First-principles data

Calculations on Ca3CdO4 (Pm-3m) with vdW-DF yield a calculated band gap of 1.21 eV. With r2SCAN+D3(BJ)-ATM, we obtain for monoclinic Li3NaCs2F6 (C2) a volume of 14.2 Å³/atom. Calculations on tetragonal Fe3N2 (I4/mmm) with rev-vdW-DF2 (remark: not the ground state) yield a magnetic moment of 0.00 μB/atom. With PET-OMat-S (machine-learned potential), we obtain for rhombohedral NiLaGe2 (R-3m) a formation energy of -0.69 eV/atom. Calculations on trigonal Zn2MgS2Se (P3m1) (+0.5% (0001) biaxial strain) with DFT-PBEsol yield a strain normal to the (0001) plane of -0.356 %. With DFT (r2SCAN), we obtain for monoclinic Sc3In2P4N (Cm) a density of states within about 0.4 eV of the Fermi level of 0.162 states/eV per atom. With hybrid DFT (HSE06), we obtain for monoclinic Zn3Mg3Te5Se (Cm) (remark: doubtful: it includes the strain energy of another functional's geometry) a formation energy of -0.74 eV/atom. Calculations on trigonal HfSn4S4Se6 (P3m1) (in the Sn4GeS4Se6 lattice) with rVV10 yield a lowest optical phonon at the zone centre (negative if imaginary) of 14.44 cm⁻¹. With PET-OMAD-S (machine-learned potential), we obtain for SnSi5C2 (Amm2) a shear modulus (Hill average) of 39.68 GPa, a Young's modulus (Hill average) of 105.7 GPa, a Poisson's ratio (Hill average) of 0.331, a Vickers hardness (empirical estimate) of 5.992 GPa, a longitudinal speed of sound in a polycrystal of 6.499 km/s and a transverse speed of sound in a polycrystal of 3.264 km/s. With MACE-MPA-0 (machine-learned potential), we obtain for trigonal VZrTa3N5 (P3m1) (remark: without LO-TO splitting) a highest zone-center phonon of 529 cm-1. With r2SCAN+D3(BJ), we obtain for chalcopyrite GaCuSe2 (+2.25% (110) biaxial strain, out-of-plane dimension fixed) an energy relative to the unstrained cell of 11.05 meV/atom and a mean in-plane stress, positive in tension of 3.488 GPa. With PBEsol+D3(BJ), we obtain for In2AlGaSe4 (P1) a hole mass (harmonic mean over directions) of 0.514 m_e. With DFT-PBEsol, we obtain for tetragonal Al2GaInSb4 (P-4m2) (2 GPa) a lowest optical phonon at the zone centre (negative if imaginary) of 34.46 cm⁻¹, a mean lattice thermal conductivity at 300 K of 12.37 W/(m K), a lattice thermal conductivity across the c axis at 300 K of 13.51 W/(m K), a lattice thermal conductivity along the c axis at 300 K of 10.09 W/(m K) and a mean lattice thermal conductivity at 300 K with a single isotope of each element of 12.48 W/(m K). With r2SCAN+D3(BJ), we obtain for SiH3I (Pmn21) a lowest optical phonon at the zone centre (negative if imaginary) of 32.97 cm⁻¹. With r2SCAN+rVV10+SOC, we obtain for monoclinic PbSnMg2S2Se2 (Cm) a formation energy of -1.00 eV/atom. With DFT-PBEsol, we obtain for trigonal Al4SrBaO8 (P-31m) a lowest optical phonon at the zone centre (negative if imaginary) of 81.45 cm⁻¹, a mean electronic relative permittivity of 3.155, a mean lattice thermal conductivity at 300 K of 3.976 W/(m K), a lattice thermal conductivity across the c axis at 300 K of 4.411 W/(m K), a lattice thermal conductivity along the c axis at 300 K of 3.106 W/(m K) and a mean lattice thermal conductivity at 300 K with a single isotope of each element of 3.988 W/(m K). Calculations on YAlO3 (Imma) (-2% uniaxial strain along [100]) with DD-r2SCANH+SOC yield a calculated band gap of 7.23 eV. With rev-vdW-DF2, we obtain for tetragonal RhTa4 (I4/m) a formation energy of -0.24 eV/atom. Calculations on orthorhombic Cd3SeTe2 (Immm) with DFT (r2SCAN) yield a formation energy of -0.47 eV/atom. With DFT-PBEsol, we obtain for Mg3Ca (Pm-3m) a density of 1.776 g/cm³, a mean distance to the nearest neighbour of 3.343 Å, a lattice constant a of 4.727 Å and a mean distance from the Ca site to its 12 nearest neighbours of 3.343 Å. Calculations on orthorhombic Y4AsBi2Sb (Cmmm) with rev-vdW-DF2 (remark: doubtful: it includes the strain energy of another functional's geometry) yield an energy of mixing from Y4AsSb3 and Y4AsBi3 in the Cmmm structure of 11.78 meV/atom. Calculations on MoW3N2 (Pmm2) with hybrid DFT (HSE06) yield a calculated band gap of 0.00 eV. Calculations on BaMgCu2 (R3m) with DFT-PBEsol yield an elastic Debye temperature of 202.2 K. With HSE12+SOC, we obtain for trigonal ZrAgKF6 (P312) a calculated smallest direct gap of 5.977 eV, a shear modulus (Hill average) of 8.37 GPa, a Young's modulus (Hill average) of 22.13 GPa, an elastic constant C11 of 43.32 GPa, an elastic constant C12 of 27.41 GPa and an elastic constant C13 of 13.38 GPa. With DFT (r2SCAN), we obtain for trigonal Au2LaSrP2 (P-3m1) (-2.4% uniaxial strain parallel to [11-20]) a density of states within about 0.2 eV of the Fermi level of 0.337 states/eV per atom, an energy relative to the unstrained cell of 5.677 meV/atom and a uniaxial stress, positive in tension of -3.323 GPa. Calculations on alpha-GeTe with evGW0@PBEsol yield a calculated band gap of 0.84 eV. Experiment gives it an optical gap of 0.5 eV. Calculations on tetragonal PtRh2ErB (P4/mmm) with hybrid DFT (HSE06) yield a density of states within about 0.2 eV of the Fermi level of 0.038 states/eV per atom, a spin polarisation near the Fermi level of -1.53 % and a largest spin moment on one atom of 3.006 μB. Calculations on orthorhombic InSc3N4 (Cmmm) (+4.5% (001) biaxial strain) with DFT (LDA) yield a volume of 12.1 Å³/atom. Calculations on yuanjiangite (SnAu) with DFT (r2SCAN) yield a lattice constant a of 4.358 Å, a lattice constant c of 5.582 Å, a density of 11.42 g/cm³, a mean distance to the nearest neighbour of 2.834 Å and a longest distance from Au to its first shell of neighbours of 2.877 Å. Experimentally, it has a = 4.32, c = 5.52 Å (NiAs type) and a density of 11.74 g/cm³ (δ, NiAs type). With PET-MAD-S 1.6+D3(BJ) (machine-learned potential), we obtain for trigonal Al3Ga2InSb6 (P3m1) (-1% (11-20) biaxial strain) a lowest optical phonon at the zone centre (negative if imaginary) of 26.65 cm⁻¹. With r2SCAN+D3(BJ)-ATM, we obtain for rhombohedral BiZn2ScO6 (R3) (remark: without LO-TO splitting) a highest zone-center phonon of 648 cm-1. Calculations on cubic TlNiCoMn (F-43m) with DFT (r2SCAN) yield a density of states within about 0.2 eV of the Fermi level of 0.379 states/eV per atom, a mean Fermi velocity of 6.257 10⁵ m/s, a spin polarisation near the Fermi level of 0.98 % and a largest spin moment on one atom of 3.812 μB.